First-principles data

Q: What does r2SCAN meta-GGA give for orthorhombic CuPu₃S₆ (Cmc2₁, no. 36)?
A: The resistivity times mean free path along worst axis is 360 ×10⁻¹⁶ Ω m² and the spin polarisation of current is 100 %.

Q: What does r2SCAN meta-GGA give for C14 TiZn₂ (P6₃/mmc, no. 194)?
A: The resistivity times mean free path along worst axis is 20.1 ×10⁻¹⁶ Ω m² and the spin polarisation of current is -5 %.

Q: What does r2SCAN meta-GGA give for monoclinic Pt₅Sn (C2/m, no. 12)?
A: The resistivity times mean free path along worst axis is 14.2 ×10⁻¹⁶ Ω m².

Task: estimate the r2SCAN meta-GGA result for tetragonal Ca₂CoRu₃B₄ (P4̄m2, no. 115).
Answer: resistivity times mean free path along worst axis 92.5 ×10⁻¹⁶ Ω m²